Simulation summary

Task: estimate the r2SCAN with spin–orbit coupling result for n-type carriers in pyrargyrite Ag3SbS3 (remark: The undoped crystal's own electrons and holes change the coefficient by 10 μV/K or more up to 10¹⁸ per cm³ at 900 K, and the second set's often at heavier doping and lower temperature too. Those values hang on the gap, and on giving electrons and holes the same relaxation time. r2SCAN usually makes a gap too narrow. HSE06 gives these bands a gap of 1.44 eV).
Answer: thermoelectric power at 900 K and a carrier density of 1e+18 cm⁻³ -585 μV/K, thermoelectric power at 900 K and a carrier density of 1e+19 cm⁻³ -479 μV/K, thermoelectric power at 900 K and a carrier density of 1e+20 cm⁻³ -286 μV/K and thermoelectric power at 900 K and a carrier density of 1e+21 cm⁻³ -114 μV/K

Task: estimate the HSE06 with spin–orbit coupling result for electrons in MgSiF6 (space group R-3).
Answer: thermoelectric power at 900 K and a carrier density of 1e+18 cm⁻³ -561 μV/K, thermoelectric power at 900 K and a carrier density of 1e+19 cm⁻³ -364 μV/K and thermoelectric power at 900 K and a carrier density of 1e+20 cm⁻³ -178 μV/K

Q: What does r2SCAN with spin–orbit coupling give for holes in Cd2TeSe (space group R3m) (remark: The undoped crystal's own electrons and holes change the coefficient by 10 μV/K or more up to 10¹⁸ per cm³ at 600 K and up to 10¹⁹ at 900 K, and the second set's often at heavier doping and lower temperature too. Those values, of which some even have their sign reversed, hang on the gap, and on giving electrons and holes the same relaxation time. r2SCAN usually makes a gap too narrow. HSE06 gives these bands a gap of 0.77 eV)?
A: The thermoelectric power at 900 K and a carrier density of 1e+18 cm⁻³ is -61 μV/K, the thermoelectric power at 900 K and a carrier density of 1e+19 cm⁻³ is 332 μV/K, the thermoelectric power at 900 K and a carrier density of 1e+20 cm⁻³ is 203 μV/K and the thermoelectric power at 900 K and a carrier density of 1e+21 cm⁻³ is 80 μV/K.

Q: What does HSE06 with spin–orbit coupling give for n-type carriers in SnCuAsS4 (space group Imma, No. 74)?
A: The thermoelectric power at 900 K and a carrier density of 1e+18 cm⁻³ is -242 μV/K, the thermoelectric power at 900 K and a carrier density of 1e+19 cm⁻³ is -348 μV/K and the thermoelectric power at 900 K and a carrier density of 1e+20 cm⁻³ is -193 μV/K.

Q: What does HSE06 with spin–orbit coupling give for hole transport in Sr5P4 (space group Cmce, No. 64)?
A: The thermoelectric power at 900 K and a carrier density of 1e+18 cm⁻³ is 641 μV/K, the thermoelectric power at 900 K and a carrier density of 1e+19 cm⁻³ is 445 μV/K, the thermoelectric power at 900 K and a carrier density of 1e+20 cm⁻³ is 248 μV/K and the thermoelectric power at 900 K and a carrier density of 1e+21 cm⁻³ is 74 μV/K.

Task: estimate the r2SCAN with spin–orbit coupling result for holes in SrMgF4 (space group Cmc21) (remark: The holes are so heavy that they may hop rather than move in bands, which the calculation assumes).
Answer: thermoelectric power at 900 K and a carrier density of 1e+18 cm⁻³ 898 μV/K, thermoelectric power at 900 K and a carrier density of 1e+19 cm⁻³ 699 μV/K, thermoelectric power at 900 K and a carrier density of 1e+20 cm⁻³ 501 μV/K and thermoelectric power at 900 K and a carrier density of 1e+21 cm⁻³ 303 μV/K

Q: What does r2SCAN with spin–orbit coupling give for n-type carriers in K2CsSb (space group Fm-3m, No. 225)?
A: The thermoelectric power at 900 K and a carrier density of 1e+18 cm⁻³ is -624 μV/K, the thermoelectric power at 900 K and a carrier density of 1e+19 cm⁻³ is -426 μV/K, the thermoelectric power at 900 K and a carrier density of 1e+20 cm⁻³ is -235 μV/K and the thermoelectric power at 900 K and a carrier density of 1e+21 cm⁻³ is -87 μV/K.

Task: estimate the r2SCAN with spin–orbit coupling result for n-type carriers in Cs2MgFeC6N6 (space group Fm-3m, No. 225).
Answer: thermoelectric power at 900 K and a carrier density of 1e+18 cm⁻³ -868 μV/K, thermoelectric power at 900 K and a carrier density of 1e+19 cm⁻³ -670 μV/K, thermoelectric power at 900 K and a carrier density of 1e+20 cm⁻³ -472 μV/K and thermoelectric power at 900 K and a carrier density of 1e+21 cm⁻³ -276 μV/K

Q: What does HSE06 with spin–orbit coupling give for hole transport in MgSrB2O5 (space group P21/c, No. 14) (remark: The holes are so heavy that they may hop rather than move in bands, which the calculation assumes)?
A: The thermoelectric power at 900 K and a carrier density of 1e+18 cm⁻³ is 813 μV/K, the thermoelectric power at 900 K and a carrier density of 1e+19 cm⁻³ is 615 μV/K, the thermoelectric power at 900 K and a carrier density of 1e+20 cm⁻³ is 417 μV/K and the thermoelectric power at 900 K and a carrier density of 1e+21 cm⁻³ is 220 μV/K.

Task: estimate the r2SCAN with spin–orbit coupling result for n-type carriers in Ba2TlSbO6 (space group Fm-3m, No. 225) (remark: The undoped crystal's own electrons and holes change the coefficient by 10 μV/K or more up to 10¹⁹ per cm³ at 600 K and up to 10¹⁹ at 900 K, and the second set's often at heavier doping and lower temperature too. Those values hang on the gap, and on giving electrons and holes the same relaxation time. r2SCAN usually makes a gap too narrow. HSE06 gives these bands a gap of 1.10 eV).
Answer: thermoelectric power at 900 K and a carrier density of 1e+18 cm⁻³ -105 μV/K, thermoelectric power at 900 K and a carrier density of 1e+19 cm⁻³ -108 μV/K and thermoelectric power at 900 K and a carrier density of 1e+20 cm⁻³ -66 μV/K

Q: What does r2SCAN with spin–orbit coupling give for n-type carriers in cubic perovskite PbRbCl3?
A: The thermoelectric power at 900 K and a carrier density of 1e+18 cm⁻³ is -440 μV/K, the thermoelectric power at 900 K and a carrier density of 1e+19 cm⁻³ is -250 μV/K and the thermoelectric power at 900 K and a carrier density of 1e+20 cm⁻³ is -106 μV/K.

Q: What does HSE06 with spin–orbit coupling give for hole transport in ThNI (space group P4/nmm, No. 129)?
A: The thermoelectric power at 900 K and a carrier density of 1e+18 cm⁻³ is 655 μV/K, the thermoelectric power at 900 K and a carrier density of 1e+19 cm⁻³ is 459 μV/K, the thermoelectric power at 900 K and a carrier density of 1e+20 cm⁻³ is 280 μV/K and the thermoelectric power at 900 K and a carrier density of 1e+21 cm⁻³ is 171 μV/K.